TiAl3 (space group I4/mmm), Zr substituting for Ti (site 1 of 2), 12.5% Zr / optB88-vdW / mean density of states in a window of roughly ±0.4 eV centred on EF 0.381 states/eV per atom
InGa₅TeSe₅ (space group Cm) / r2SCAN+rVV10 / calculated direct gap Eg,dir 1.123 eV
CaPt₆B₂ (space group P6/mmm), (101̄1) face, film 10.8 angstroms in thickness / PET-OMat-S (machine-learned potential) / surface energy γ 1.47 J m⁻²
Ta2NbVO10 (space group Amm2) / DD-r2SCANH / calculated widest band gap in the vicinity of the Fermi level 4.395 eV / calculated energy of the lowest unoccupied state relative to the highest occupied state 4.395 eV